Computed values

formula  space group  case  theory  result
beta-V2N  -  -  BLYP  electronic density of states near the Fermi level (within about 0.2 eV) 0.566 states/eV per atom
PtBiTe  Pmn21  +2.4% uniaxial strain along [001]  DFT (r2SCAN)  electronic density of states near the Fermi level (within about 0.2 eV) 0.522 states/eV per atom; strain energy Es 4.532 meV/atom; applied uniaxial stress (σ > 0 for tension) 2.228 GPa
CuAg2Mo2  #107  +1.6% axial strain in the [001] direction  revTPSS  electronic density of states near the Fermi level (within about 0.2 eV) 0.708 states/eV per atom
CsCl-type AlRu  -  biaxial ε∥ = +0.5%, (110) plane  DFT (PBEsol)  electronic density of states near the Fermi level (within about 0.2 eV) 0.786 states/eV per atom; mean Fermi speed 5.625 10⁵ m/s; free-carrier plasma energy averaged over all directions 7.809 eV; orientation-averaged ρλ product 5.578 10⁻¹⁶ Ω m²; strain energy Es 0.882 meV/atom; average in-plane stress (tensile positive) 2.088 GPa
Sc3MgN  #221  -  DFT (r2SCAN)  electronic density of states near the Fermi level (within about 0.2 eV) 0.923 states/eV per atom
ZnIrSr2C  #123  same cell size and shape as Sr2IrAuC  hybrid DFT (HSE06)  electronic density of states near the Fermi level (within about 0.2 eV) 0.425 states/eV per atom
Cu4RuNb  #216  -  DFT (PBEsol)  electronic density of states near the Fermi level (within about 0.2 eV) 0.592 states/eV per atom; Voigt–Reuss–Hill shear modulus 85.79 GPa; Young's modulus E in the Hill approximation 227.4 GPa; elastic constant C11 359.1 GPa; elastic constant C12 146.6 GPa; elastic constant C44 74.32 GPa
Al3CuWNb  #160  -  MN15-L  electronic density of states near the Fermi level (within about 0.2 eV) 0.281 states/eV per atom